{"formula": "OH-terminated amorphous Al2O3 (7.2 OH nm⁻²)", "case": "tris(acetylacetonato)ruthenium adsorbed, 2.22 nm² cell", "xc": "HSE06-D3(BJ)//r2SCAN+rVV10", "remark": "not checked against measurements; a lower, reacted state exists; one patch of a glass that a learned potential made; the slab has a lower form", "molecular ΔE_ads (negative for binding) [eV]": -1.72}